Simulation summary

the relaxation of a second structure type (r2SCAN) run on SrI₂ in Pbca finished: DFT bandgap difference (rutile-type minus original structure) = -0.26 eV, volumetric change ΔV/V on conversion to the rutile-type polymorph = 15.3 %